Computed values

Task: estimate the HSE result for TlCu2VS4 (space group I-4).
Answer: theoretical bandgap energy 1.9 eV

Task: estimate the r²SCAN result for Ca3In (space group P6_3/mmc, no. 194).
Answer: maximum on-site magnetic moment 0.09 μB, spontaneous magnetization 0.07 T, abs(P(EF)) 23 % and E(lowest non-FM order) − E(FM) 15 meV per magnetic atom

Q: What does HSE give for disodium telluride (space group P6_3/mmc, no. 194)?
A: The theoretical min. direct gap is 1.76 eV.

Task: estimate the r²SCAN linear response, Monte Carlo result for NaOsO3 (space group Pnma, no. 62).
Answer: Néel point calculated by the linear-response method 684 K
Experimentally, NaOsO3 (Pnma) has a Néel temperature of 410 K (GdFeO3 type perovskite, coincides with metal-insulator transition).

Task: estimate the r²SCAN result for CrNiRh (space group Amm2, no. 38).
Answer: formation energy -0.1 eV atom⁻¹

Q: What does GGA-PBE give for NbHSe2 (space group P6_3/mmc, no. 194)?
A: The theoretical min. direct gap is 2.32 eV.

Task: estimate the LAK result for Na5ZnSiP (space group P-6m2).
Answer: average volume per atom 21 Å3/atom

Q: What does r²SCAN give for Mn2ZnPo4 (space group Fd-3m, no. 227)?
A: The maximum on-site magnetic moment is 4.23 μB, the spontaneous magnetization is 0.44 T, the abs(P(EF)) is 94 % and the E(lowest non-FM order) − E(FM) is 99 meV per magnetic atom.

Q: What does r²SCAN+rVV10 give for Tl2Ag2SnTe4 (space group P2/c, no. 13)?
A: The formation energy is -0.2 eV atom⁻¹.

Q: What does r²SCAN+U give for Rb4Co3F12 (space group C2/m, no. 12) (remark: the magnetic order is undecided)?
A: The net magnetization is 0.3 Bohr magnetons per atom.

Task: estimate the r²SCAN+rVV10 result for RhAsO4 (space group I4_1md, no. 109).
Answer: crystallographic density Dx 6.75 g/cm^3, energy relative to competing phases -15 meV per atom and cohesive energy per atom 4.56 eV atom⁻¹

Q: What does r²SCAN give for GaRuO4 (space group I4_1md, no. 109)?
A: The average volume per atom is 10 Å3/atom.